Computed values

Crystal & Symmetry & Functional & Result & measured \\
\hline
Re3SnAs6 & R-3m & r2SCAN+rVV10 & density ρ 10.78 g/cm3; E$_{hull}$ (compound itself excluded from the hull) 21 meV/atom; cohesive energy of the solid 4.67 eV per atom & - \\
PdAl$_{5}$ & I4/mcm & r2SCAN & density ρ 3.98 g/cm3; E$_{hull}$ (compound itself excluded from the hull) 30 meV/atom; cohesive energy of the solid 3.98 eV per atom; density of states at the Fermi energy 0.20 per eV per atom & - \\
YNiRh$_{2}$Si$_{2}$ & Imma & r2SCAN+rVV10 & density ρ 7.63 g/cm3; E$_{hull}$ (compound itself excluded from the hull) 10 meV/atom; cohesive energy of the solid 6.10 eV per atom; density of states at the Fermi energy 0.32 per eV per atom & - \\
MgAuAl & Pnma & PBE & density ρ 7.45 g/cm3; E$_{hull}$ (compound itself excluded from the hull) -35 meV/atom; cohesive energy of the solid 3.16 eV per atom; density of states at the Fermi energy 0.35 per eV per atom & - \\
Sr$_{2}$Rh$_{4}$IrB$_{4}$ & Fmmm & r2SCAN & density ρ 8.71 g/cm3; E$_{hull}$ (compound itself excluded from the hull) 4 meV/atom; cohesive energy of the solid 5.84 eV per atom; density of states at the Fermi energy 0.38 per eV per atom & - \\
LiMgPtSn & F$\bar{4}$3m & r2SCAN & density ρ 8.59 g/cm3; E$_{hull}$ (compound itself excluded from the hull) -38 meV/atom; cohesive energy of the solid 3.77 eV per atom; density of states at the Fermi energy 0.26 per eV per atom & - \\
YPd$_{2}$As$_{2}$ & I4/mmm & PBE & density ρ 7.94 g/cm3; E$_{hull}$ (compound itself excluded from the hull) 82 meV/atom; cohesive energy of the solid 4.29 eV per atom; density of states at the Fermi energy 0.30 per eV per atom & - \\
NaCl & P6$_{3}$/mmc & r2SCAN & density ρ 1.80 g/cm3; cohesive energy of the solid 3.23 eV per atom & NaCl (Fm-3m): cohesive energy 3.28 eV per atom; NaCl (halite, Fm-3m): density 2.17 g/cm³ (298 K) \\
Pd$_{3}$Pt$_{5}$P & Cmcm & PBEsol & density ρ 16.68 g/cm3; density of states at the Fermi energy 0.93 per eV per atom & - \\
Sn2IF3 & Cmcm & r2SCAN+rVV10 & density ρ 5.30 g/cm3; E$_{hull}$ (compound itself excluded from the hull) -6 meV/atom; cohesive energy of the solid 3.82 eV per atom & - \\
BaAl$_{2}$Ge$_{2}$O$_{8}$ & R$\bar{3}$ & r2SCAN & density ρ 4.61 g/cm3; E$_{hull}$ (compound itself excluded from the hull) 17 meV/atom; cohesive energy of the solid 5.73 eV per atom & - \\
CaAgVO$_{4}$ & Cmcm & r2SCAN+rVV10 & density ρ 4.54 g/cm3; E$_{hull}$ (compound itself excluded from the hull) -5 meV/atom; cohesive energy of the solid 5.54 eV per atom & - \\
Na$_{2}$W$_{2}$O$_{7}$ & Cmc2$_{1}$ & r2SCAN+rVV10 & density ρ 6.43 g/cm3; E$_{hull}$ (compound itself excluded from the hull) -2 meV/atom; cohesive energy of the solid 5.90 eV per atom & - \\
K$_{2}$PdCl$_{4}$ & P4/mmm & r2SCAN & density ρ 2.65 g/cm3; E$_{hull}$ (compound itself excluded from the hull) -56 meV/atom; cohesive energy of the solid 3.19 eV per atom & density 2.67 g/cm³ (298 K) \\
Sr2H2IBr & P4mm & r2SCAN & density ρ 4.37 g/cm3; E$_{hull}$ (compound itself excluded from the hull) 6 meV/atom; cohesive energy of the solid 3.29 eV per atom & - \\
Ra3Pd2PtHg3 & P-62m & r2SCAN & density ρ 10.92 g/cm3; E$_{hull}$ (compound itself excluded from the hull) 62 meV/atom; cohesive energy of the solid 2.71 eV per atom; density of states at the Fermi energy 0.34 per eV per atom & - \\
BaTaTe$_{3}$ & P6$_{3}$/mmc & r2SCAN+rVV10 & density ρ 7.26 g/cm3; E$_{hull}$ (compound itself excluded from the hull) 107 meV/atom; cohesive energy of the solid 4.61 eV per atom; density of states at the Fermi energy 0.36 per eV per atom & - \\
YAg$_{3}$Zn$_{2}$ & P6/mmm & r2SCAN & density ρ 7.94 g/cm3; density of states at the Fermi energy 0.57 per eV per atom & - \\
Sr$_{2}$Mg$_{2}$Hg & Immm & r2SCAN & density ρ 4.33 g/cm3; E$_{hull}$ (compound itself excluded from the hull) 84 meV/atom; cohesive energy of the solid 1.71 eV per atom; density of states at the Fermi energy 0.64 per eV per atom & - \\
La3Sn & Pm-3m & r2SCAN & density ρ 6.91 g/cm3; cohesive energy of the solid 4.32 eV per atom; density of states at the Fermi energy 1.238 per eV per atom & - \\
LaYRh6H2 & Fm-3m & r2SCAN & density ρ 10.20 g/cm3; E$_{hull}$ (compound itself excluded from the hull) 88 meV/atom; cohesive energy of the solid 4.97 eV per atom; density of states at the Fermi energy 0.66 per eV per atom & - \\
BiSeI & Cmc2$_{1}$ & r2SCAN+rVV10 & density ρ 6.38 g/cm3; E$_{hull}$ (compound itself excluded from the hull) 30 meV/atom; cohesive energy of the solid 2.70 eV per atom & BiSeI (Pnma): density 7.16 g/cm³ (298 K, X-ray) \\
L12 Fe3Pt & Pm-3m & r2SCAN & density ρ 11.46 g/cm3; E$_{hull}$ (compound itself excluded from the hull) 52 meV/atom; cohesive energy of the solid 5.07 eV per atom; density of states at the Fermi energy 0.93 per eV per atom & - \\
RbAu & Cmcm & r2SCAN+rVV10 & density ρ 6.78 g/cm3; E$_{hull}$ (compound itself excluded from the hull) -4 meV/atom; cohesive energy of the solid 2.58 eV per atom & RbAu (CsCl type, Pm-3m): density 6.78 g/cm³ \\